First-principles data

Formula  Symmetry  Method  Result
BiScInN3  I4mm  r²SCAN  density of states within about 0.2 eV of the Fermi level 0.070 states/eV per atom
B2 ScRu  -  revPBE+SOC  density of states within about 0.2 eV of the Fermi level 0.880 states/eV per atom; mean Fermi velocity 5.284 10⁵ m/s
W2NbCN2  P3m1  r²SCAN  density of states within about 0.2 eV of the Fermi level 0.322 states/eV per atom; Drude plasma energy (mean over directions) 4.300 eV; Drude plasma energy (in the basal plane) 4.654 eV; Drude plasma energy (along c) 3.486 eV; resistivity times mean free path, ρλ (mean over directions) 12.84 10⁻¹⁶ Ω m²; resistivity times mean free path, ρλ (in the basal plane) 11.26 10⁻¹⁶ Ω m²
AgSn  P-3m1  LDA  density of states within about 0.2 eV of the Fermi level 0.419 states/eV per atom